4H-SiC [P63mc], Cu on Si's site, 4H polytype, charge 0, spin 3/2, on the hexagonal site of Si, about C3v symmetry, nucleus: C with 4 Si at 1.88 to 1.89 Å, 4.75 Å from the atom with the most spin, mean of 3 alike by HSE06 => isotropic HFCC for ¹³C 3.96 MHz, axial component b of the carbon-13 hyperfine tensor (A∥ = a + 2b) 1.24 MHz, Voronoi atomic spin population ρ 0.032 electrons, l = 0 projected spin population in the atom's PAW sphere 0.002 electrons, integrated p spin density inside the atomic PAW sphere 0.018 electrons